Computed values

Task: estimate the SevenNet-0 (machine-learned potential) result for Cu3In (Pm-3m).
Answer: volume 14 Å^3/atom